Formula, Symmetry, System, Method, Result
NASICON-type MgTi₄(PO₄)₆, -, absolute temperature 300 K, r²SCAN, frequency below which heat is carried (50%) 63 cm-1; frequency below which heat is carried (90%) 229 cm-1
NdHO, P4/nmm, -, r²SCAN, rms displacement along one axis at 298 K (Nd) 0.067 Å; rms displacement along one axis at 298 K (O) 0.078 Å; rms displacement along one axis at 298 K (H) 0.146 Å